Simulation summary

| compound | system | functional | remark | result |
|---|---|---|---|---|
| otherwise H-covered 3C-SiC(001)-2×1 | reaction CH3Cl(g) → CH3* + Cl* (dissociative adsorption) at the two atoms of one dimer (bare Si and bare Si), 1.52 nm² slab cell | transition-state theory on r2SCAN+rVV10 | this method missed its lab check on barriers | log₁₀ of the rate of crossing the barrier from the gas, per free site, in s⁻¹, at p = 1 Torr and T = 1100 °C 4.2; log₁₀ of the rate of crossing the barrier from the gas, per free site, in s⁻¹, at p = 1 Torr and T = 1350 °C 4.2; log₁₀ of the rate of crossing the barrier from the gas, per free site, in s⁻¹, at p = 1 Torr and T = 1600 °C 4.2; lg(k/s⁻¹), adsorbed state → TS, at 1100 °C 12.2; lg(k/s⁻¹), adsorbed state → TS, at 1350 °C 12.4; lg(k/s⁻¹), adsorbed state → TS, at 1600 °C 12.6 |
| bare a-Al₂O₃ | etch step *AlCl2 + HCl(g) → *AlCl2-Cl + H (on 1 O) (HCl splitting its H-Cl bond; once the site has reacted with 2 HCl), at a site with one Al that starts bonded to O at 1.84, O at 1.87, O at 1.90, Cl at 2.12 and Cl at 2.39 Å, 1.11 nm² cell | transition-state theory on r2SCAN+rVV10 | not checked against measurements; a barrierless path may exist; a higher saddle may lie on the way; a lower path may exist; one patch of a glass that a learned potential made | base-10 logarithm of the reaction rate in s⁻¹ per unoccupied site, starting from the gaseous reactant at 1 Torr and 250 °C 2.9; base-10 logarithm of the reaction rate in s⁻¹ per unoccupied site, starting from the gaseous reactant at 1 Torr and 600 °C 2.6; log₁₀[k(25 °C)/s⁻¹] for reaction from the adsorbed complex 0.7; log₁₀[k(250 °C)/s⁻¹] for reaction from the adsorbed complex 5.7; log₁₀[k(600 °C)/s⁻¹] for reaction from the adsorbed complex 8.3 |
| O-precovered Pt(111) (quarter monolayer, fcc hollows, 2×2) | etch step HCl(g) → Cl (on 1 Pt) + H (on 1 O) (HCl splitting its H-Cl bond, starting over Pt and O), lateral cell area of 1.07 nm² | transition-state theory on rev-vdW-DF2//r2SCAN+rVV10 | not checked against measurements; its electronic state is in doubt | log10 of the rate per vacant site in s⁻¹ for barrier crossing from the gas phase, 1 Torr and 600 °C 4.3 |
| (101) surface of α-cristobalite SiO₂ with a single-silanol density of 4.9 nm⁻² | etch step (*CH2)(*O)2SiF + CH3F(g) → (*CH2)(*O)SiF2 + *OCH3 (CH3F breaking the Si-O back bond; CH2 in place of one of the site's O neighbours), periodic slab with a lateral area of 1.63 nm² | transition-state theory on rev-vdW-DF2//r2SCAN+rVV10 | r2SCAN+rVV10 missed its lab check on barriers; a lower path may exist | base-10 logarithm of the reaction rate in s⁻¹ per unoccupied site, starting from the gaseous reactant at 1 Torr and 25 °C -46.3; base-10 logarithm of the reaction rate in s⁻¹ per unoccupied site, starting from the gaseous reactant at 1 Torr and 250 °C -25.8; base-10 logarithm of the reaction rate in s⁻¹ per unoccupied site, starting from the gaseous reactant at 1 Torr and 600 °C -14.7; log₁₀[k(25 °C)/s⁻¹] for reaction from the adsorbed complex -42.2; log₁₀[k(250 °C)/s⁻¹] for reaction from the adsorbed complex -19.4; log₁₀[k(600 °C)/s⁻¹] for reaction from the adsorbed complex -7.2 |
| amorphous Si₂N₂O with NH₂, OH and NH surface densities of 1.7, 3.4 and 3.4 nm⁻², respectively | etch step (*N)(*O)2Si(NH2) + HF(g) → (*N)(*O)SiF(NH2) + *OH (HF breaking the Si-O back bond, with a neighbouring group of the surface as the proton's relay), at the Si atom initially bonded to two O (1.63, 1.64 Å) and two N (1.71, 1.72 Å), 1.63 Å bond cleaved, 1.18 nm² surface cell | transition-state theory on RPBE//r2SCAN+rVV10 | r2SCAN+rVV10 missed its lab check on barriers; its edge-sharing tetrahedra may be unusually reactive; one patch of a glass that a learned potential made; one site of one small amorphous model; the surface is metastable, as it has a lower form | base-10 logarithm of the reaction rate in s⁻¹ per unoccupied site, starting from the gaseous reactant at 1 Torr and 250 °C -10.5; base-10 logarithm of the reaction rate in s⁻¹ per unoccupied site, starting from the gaseous reactant at 1 Torr and 600 °C -5.4; log₁₀[k(25 °C)/s⁻¹] for reaction from the adsorbed complex -18.5; log₁₀[k(250 °C)/s⁻¹] for reaction from the adsorbed complex -4.9; log₁₀[k(600 °C)/s⁻¹] for reaction from the adsorbed complex 2.4 |
| (2×1) Si(100) with one fluorine atom chemisorbed on each atom of the surface dimers | etch step (*Si)2(*SiF)SiF + Cl2(g) → (*Si)2SiClF + *SiClF (Cl2 breaking the Si-Si dimer bond), periodic slab with a lateral area of 1.18 nm² | transition-state theory on HSE06-D3(BJ)//r2SCAN+rVV10 with a ωB97M-V cluster correction | r2SCAN+rVV10 missed its lab check on barriers; a lower path may exist; for an etchant aimed at that atom, though a free one may go elsewhere | base-10 logarithm of the reaction rate in s⁻¹ per unoccupied site, starting from the gaseous reactant at 1 Torr and 25 °C -8.3; base-10 logarithm of the reaction rate in s⁻¹ per unoccupied site, starting from the gaseous reactant at 1 Torr and 250 °C -3.7; base-10 logarithm of the reaction rate in s⁻¹ per unoccupied site, starting from the gaseous reactant at 1 Torr and 600 °C -1.1; log₁₀[k(25 °C)/s⁻¹] for reaction from the adsorbed complex -1.7; log₁₀[k(250 °C)/s⁻¹] for reaction from the adsorbed complex 4.1 |
| (111) surface of germanium with every outermost atom terminated by a single hydrogen atom | etch step (*Ge)SiH3 + HCl(g) → *GeH + SiH3Cl(g) (HCl breaking the last Si-Ge back bond), periodic slab with a lateral area of 1.25 nm² | transition-state theory on HSE06-D3(BJ)//r2SCAN+rVV10 | r2SCAN+rVV10 missed its lab check on barriers | base-10 logarithm of the reaction rate in s⁻¹ per unoccupied site, starting from the gaseous reactant at 1 Torr and 25 °C -18.6; base-10 logarithm of the reaction rate in s⁻¹ per unoccupied site, starting from the gaseous reactant at 1 Torr and 250 °C -9.7; base-10 logarithm of the reaction rate in s⁻¹ per unoccupied site, starting from the gaseous reactant at 1 Torr and 600 °C -4.9; log₁₀[k(25 °C)/s⁻¹] for reaction from the adsorbed complex -12.5; log₁₀[k(250 °C)/s⁻¹] for reaction from the adsorbed complex -2.5 |
| β-Si₃N₄(0001) with Cl and NH coverages of 6.0 and 6.0 nm⁻² | etch step (*N)SiCl3 + HF(g) → *NH + SiCl3F(g) (HF breaking the last Si-N back bond; once the site has reacted with 2 HCl), periodic slab with a lateral area of 1.50 nm² | transition-state theory on HSE06-D3(BJ)//r2SCAN+rVV10 with a CCSD(T) cluster correction | r2SCAN+rVV10 missed its lab check on barriers; a higher saddle may lie on the way; includes the strain of a crowded layer | base-10 logarithm of the reaction rate in s⁻¹ per unoccupied site, starting from the gaseous reactant at 1 Torr and 25 °C -11.2; base-10 logarithm of the reaction rate in s⁻¹ per unoccupied site, starting from the gaseous reactant at 1 Torr and 250 °C -5.5; base-10 logarithm of the reaction rate in s⁻¹ per unoccupied site, starting from the gaseous reactant at 1 Torr and 600 °C -2.3; log₁₀[k(25 °C)/s⁻¹] for reaction from the adsorbed complex -3.9 |